According to CCSD(T)//PBE0-D3(BJ), the gas-phase reaction BaCl2 → BaCl + Cl (remark: not checked against measurements) has a ΔH_diss(298 K) of the bond of 473.4 kJ mol⁻¹.
According to r2SCAN-D4//PBE0-D3(BJ), the gas-phase reaction Zr(NMe2)4(PMe3) → Zr(NMe2)4 + PMe3 (remark: not checked against measurements) has a ΔH_diss(298 K) of the bond of 45.7 kJ mol⁻¹.
At the ωB97M-V//PBE0-D3(BJ) level, the gas-phase reaction ZrI(NMe2)3 → Zr(NMe2)3 + I (remark: not checked against measurements) shows a ΔH_diss(298 K) of the bond of 382.0 kJ mol⁻¹, a Gibbs free energy change of the reaction at 298 K and 1 bar of 341 kJ mol⁻¹, a Gibbs free energy change of the reaction at 500 K and 1 bar of 312 kJ mol⁻¹ and a Gibbs free energy change of the reaction at 700 K and 1 bar of 282 kJ mol⁻¹.
According to CCSD(T)//PBE0-D3(BJ), the gas-phase reaction Ir(allyl)(C2H4)2 → Ir(allyl)(C2H4) + C2H4 (remark: not checked against measurements) has a ΔH_diss(298 K) of the bond of 152.5 kJ mol⁻¹.
According to ωB97M-V//PBE0-D3(BJ), the gas-phase reaction Cr(hfac)3 → Cr(hfac)2 + hfac (hfac: hexafluoroacetylacetonato) (remark: not checked against measurements) has a ΔH_diss(298 K) of the bond of 329.4 kJ mol⁻¹, a Gibbs free energy change of the reaction at 298 K and 1 bar of 258 kJ mol⁻¹, a Gibbs free energy change of the reaction at 500 K and 1 bar of 208 kJ mol⁻¹ and a Gibbs free energy change of the reaction at 700 K and 1 bar of 158 kJ mol⁻¹.
At the r2SCAN-D4//PBE0-D3(BJ) level, the gas-phase reaction GeCpMe3 → GeMe3 + Cp (remark: not checked against measurements) shows a ΔH_diss(298 K) of the bond of 252.7 kJ mol⁻¹.
According to ωB97M-V//PBE0-D3(BJ), the gas-phase reaction SiMe(OMe)3 → SiMe(OMe)2 + OMe (remark: not checked against measurements) has a ΔH_diss(298 K) of the bond of 512.7 kJ mol⁻¹, a Gibbs free energy change of the reaction at 298 K and 1 bar of 461 kJ mol⁻¹, a Gibbs free energy change of the reaction at 500 K and 1 bar of 424 kJ mol⁻¹ and a Gibbs free energy change of the reaction at 700 K and 1 bar of 387 kJ mol⁻¹.
At the PBE0-D3(BJ) level, the gas-phase reaction AlEt2 → AlEt + Et (remark: not checked against measurements) shows a ΔH_diss(298 K) of the bond of 173.5 kJ mol⁻¹ and a reaction entropy ΔS_r (298 K, 1 bar) of 175 J/(mol K).
At the r2SCAN-D4//PBE0-D3(BJ) level, the gas-phase reaction AlF3(AsH3) → AlF3 + AsH3 (remark: this method missed its lab check) shows a ΔH_diss(298 K) of the bond of 69.5 kJ mol⁻¹.
At the PBE0-D3(BJ) level, the gas-phase reaction AlCl2(O2CH) → AlCl2 + O2CH (remark: not checked against measurements) shows a ΔH_diss(298 K) of the bond of 535.6 kJ mol⁻¹ and a reaction entropy ΔS_r (298 K, 1 bar) of 189 J/(mol K).
According to CCSD(T)//PBE0-D3(BJ), the gas-phase reaction AlBr3(C2H4) → AlBr3 + C2H4 has a ΔH_diss(298 K) of the bond of 46.5 kJ mol⁻¹.
According to CCSD(T)//PBE0-D3(BJ), the gas-phase reaction TeMe(OiPr) → TeMe + OiPr (remark: not checked against measurements; spin-orbit coupling is treated only roughly) has a ΔH_diss(298 K) of the bond of 223.5 kJ mol⁻¹.
According to PBE0-D3(BJ), the gas-phase reaction GeH3(NEt2) → GeH3 + NEt2 (remark: not checked against measurements) has a ΔH_diss(298 K) of the bond of 274.8 kJ mol⁻¹ and a reaction entropy ΔS_r (298 K, 1 bar) of 170 J/(mol K).
At the ωB97M(2)//PBE0-D3(BJ) level, the gas-phase reaction SnH3Br → SnH3 + Br shows a ΔH_diss(298 K) of the bond of 335.1 kJ mol⁻¹.
At the CCSD(T)//PBE0-D3(BJ) level, the gas-phase reaction SnH3(OtBu) → SnH2(OtBu) + H shows a ΔH_diss(298 K) of the bond of 312.7 kJ mol⁻¹.
At the CCSD(T)//PBE0-D3(BJ) level, the gas-phase reaction Ni(CO)3(thf) → Ni(CO)2(thf) + CO (thf: tetrahydrofuran) shows a ΔH_diss(298 K) of the bond of 114.2 kJ mol⁻¹.
According to ωB97M(2)//PBE0-D3(BJ), the gas-phase reaction YCp2(SH) → YCp2 + SH (remark: not checked against measurements) has a ΔH_diss(298 K) of the bond of 413.2 kJ mol⁻¹.
At the ωB97M-V//PBE0-D3(BJ) level, the gas-phase reaction BHBr2 → BBr2 + H (remark: not checked against measurements) shows a ΔH_diss(298 K) of the bond of 439.0 kJ mol⁻¹, a Gibbs free energy change of the reaction at 298 K and 1 bar of 404 kJ mol⁻¹, a Gibbs free energy change of the reaction at 500 K and 1 bar of 380 kJ mol⁻¹ and a Gibbs free energy change of the reaction at 700 K and 1 bar of 355 kJ mol⁻¹.
According to CCSD(T)//PBE0-D3(BJ), the gas-phase reaction Sn(CF3)Cl3 → Sn(CF3)Cl2 + Cl has a ΔH_diss(298 K) of the bond of 353.0 kJ mol⁻¹.
According to PBE0-D3(BJ), the gas-phase reaction MoCl3(NH2)2 → MoCl3(NH2) + NH2 (remark: not checked against measurements) has a ΔH_diss(298 K) of the bond of 236.1 kJ mol⁻¹ and a reaction entropy ΔS_r (298 K, 1 bar) of 189 J/(mol K).
According to ωB97M-V//PBE0-D3(BJ), the gas-phase reaction GaH3(PH3) → GaH3 + PH3 (remark: this method missed its lab check) has a ΔH_diss(298 K) of the bond of 44.3 kJ mol⁻¹, a Gibbs free energy change of the reaction at 298 K and 1 bar of 8 kJ mol⁻¹, a Gibbs free energy change of the reaction at 500 K and 1 bar of -16 kJ mol⁻¹ and a Gibbs free energy change of the reaction at 700 K and 1 bar of -40 kJ mol⁻¹.
According to r2SCAN-D4//PBE0-D3(BJ), the gas-phase reaction Mo(C2Me2)(CO)5 → Mo(CO)5 + butyne (C2Me2: 2-butyne, butyne: 2-butyne) (remark: this method missed its lab check) has a ΔH_diss(298 K) of the bond of 108.8 kJ mol⁻¹.
According to r2SCAN-D4//PBE0-D3(BJ), the gas-phase reaction MoOF4 → MoF4 + O (remark: not checked against measurements) has a ΔH_diss(298 K) of the bond of 617.7 kJ mol⁻¹.
According to PBE0-D3(BJ), the gas-phase reaction AgCl(py) → AgCl + pyridine (py: pyridine) (remark: not checked against measurements) has a ΔH_diss(298 K) of the bond of 131.2 kJ mol⁻¹ and a reaction entropy ΔS_r (298 K, 1 bar) of 148 J/(mol K).